Calculated properties

formula & symmetry & system & functional & remark & result \\
\hline
ordered Ga$_{0.875}$Al$_{0.125}$As & F$\bar{4}$3m & Ta incorporated on the Ga sublattice, ordered alloy, Wyckoff position 4a, coordinated by 4 As at an average distance of 2.46 Å & DD-RSH-CAM & spin-orbit coupling matters here, and is left out; less sure for a partly filled d or f shell & donor level (+1/0) above E$_{v}$ 0.64 eV; donor level (+1/0) below E$_{c}$ 1.07 eV \\
GaAl3P4 & P-43m & interstitial N, an ordered alloy & r2SCAN with HSE06 band edges & a lower state may be missing & donor level (+1/0) above E$_{v}$ 0.41 eV; donor level (+1/0) below E$_{c}$ 1.89 eV; acceptor level (0/-1) above E$_{v}$ 1.54 eV; acceptor level (0/-1) below E$_{c}$ 0.77 eV \\
zinc-blende GaSb & F$\bar{4}$3m & Re incorporated on the Ga sublattice & HSE06 & an unsure finite-size correction; spin-orbit coupling matters here, and is left out; less sure for a partly filled d or f shell; a charge may not be stable & acceptor level (0/-1) above E$_{v}$ 0.83 eV; acceptor level (0/-1) below E$_{c}$ 0.05 eV \\
ordered GeSe$_{0.75}$S$_{0.25}$ & P$\bar{1}$ & Sn incorporated on the Se sublattice, chemically ordered alloy, 2i site, 3 Ge neighbors, mean bond length 2.57 Å & r2SCAN+rVV10 with HSE06 band edges & a charge may not be stable; a lower state may be missing & acceptor level (0/-1) above E$_{v}$ 0.75 eV; acceptor level (0/-1) below E$_{c}$ 0.71 eV; double acceptor level (-1/-2) above E$_{v}$ 0.87 eV; double acceptor level (-1/-2) below E$_{c}$ 0.59 eV \\
BN & F-43m & Br on N's site & r2SCAN with HSE06 band edges & the host's gap may be too narrow & donor level (+1/0) above E$_{v}$ 5.13 eV; donor level (+1/0) below E$_{c}$ 0.66 eV \\
wurtzite GaN & - & Sn–H defect pair (Sn$_{Ga}$–H$_{i}$), total spin moment of 1 μB in the +1 charge state and 0 μB in the 0 charge state, with a metastable structure in the 0 charge state & DD-r2SCAN & one charge is never the lowest (negative U) & donor level (+1/0) above E$_{v}$ 2.38 eV; donor level (+1/0) below E$_{c}$ 1.32 eV \\
Pb$_{2}$ZrTiO$_{6}$ & R3m & Li incorporated on the Zr sublattice & DD-RSH-CAM & a charge may not be stable & donor level (+1/0) above E$_{v}$ 0.61 eV; donor level (+1/0) below E$_{c}$ 3.80 eV \\
interstitial Ge in PSG, P/Si = 0.125 & - & energetically preferred site of each cell, arithmetic mean over cells & r2SCAN & not checked against measurements; the glass is a bond-switching model & transition level (+2/0) above E$_{v}$ 2.34 eV \\
ordered AlSb$_{0.75}$As$_{0.25}$ & P$\bar{4}$3m & La incorporated on the Al sublattice, alloy with ordered site occupancies & r2SCAN+rVV10 with HSE06 band edges & not converged with the cell's size; spin-orbit coupling matters here, and is left out; less sure for a partly filled d or f shell; a charge may not be stable & donor level (+1/0) above E$_{v}$ 0.05 eV; donor level (+1/0) below E$_{c}$ 1.37 eV \\
tetragonal BaTiO$_{3}$ & P4mm & Mn incorporated on the Ti sublattice & HSE06 & the perfect host is probably unstable at 0 K; less sure for a partly filled d or f shell; the host's gap is unsure; this method missed its lab check & donor level (+1/0) above E$_{v}$ 0.36 eV; donor level (+1/0) below E$_{c}$ 2.99 eV; acceptor level (0/-1) above E$_{v}$ 1.50 eV; acceptor level (0/-1) below E$_{c}$ 1.85 eV; double acceptor level (-1/-2) above E$_{v}$ 2.02 eV; double acceptor level (-1/-2) below E$_{c}$ 1.32 eV \\
C & Fd-3m & interstitial C, net spin 1 μB at charge -1 and 0 μB at charge -2, in a metastable form at charge -1 & HSE06 & - & double acceptor level (-1/-2) above E$_{v}$ 4.93 eV; double acceptor level (-1/-2) below E$_{c}$ 0.36 eV \\
Si2N2O & Cmc21 & Fe on Si's site, net spin 5 μB at charge -1 and 4 μB at charge -2 & DD-r2SCAN & - & double acceptor level (-1/-2) above E$_{v}$ 5.64 eV; double acceptor level (-1/-2) below E$_{c}$ 2.41 eV \\
4H-SiC & P6$_{3}$mc & B–Ga defect pair (B$_{Si}$–Ga$_{Si}$), most favourable atomic arrangement for each defect charge & DD-r2SCAN & not checked against measurements & acceptor level (0/-1) above E$_{v}$ 0.63 eV; linear pressure coefficient of ε(0/-1) − E$_{VBM}$ -5 meV/GPa; pressure coefficient of the (0/-1) transition level relative to the conduction band, as depth below the CBM 8 meV/GPa \\
cubic Y2O3 & Ia-3 & Ca on Y's site next to a vacancy of O, in its lowest form at each charge & DD-r2SCAN & not checked against measurements & donor level (+1/0) above E$_{v}$ 4.08 eV; linear pressure coefficient of ε(+1/0) − E$_{VBM}$ -7 meV/GPa; pressure coefficient of the (+1/0) transition level relative to the conduction band, as depth below the CBM 36 meV/GPa \\
Cu$_{2}$O & Pn$\bar{3}$m & Na–Zn defect pair (Na$_{Cu}$–Zn$_{Cu}$), most favourable atomic arrangement for each defect charge & HSEsol & its two charges lie on unlike sites or axes; not checked against measurements & donor level (+1/0) above E$_{v}$ 1.43 eV; linear pressure coefficient of ε(+1/0) − E$_{VBM}$ -23 meV/GPa; pressure coefficient of the (+1/0) transition level relative to the conduction band, as depth below the CBM 46 meV/GPa \\
zircon-type ZrSiO$_{4}$ & - & missing O atom, total spin moment of 1 μB in the -1 charge state and 0 μB in the -2 charge state, with a metastable structure in the -1 charge state & HISS & the spin is unsure; this method missed its lab check & double acceptor level (-1/-2) above E$_{v}$ 6.73 eV; double acceptor level (-1/-2) below E$_{c}$ 0.69 eV \\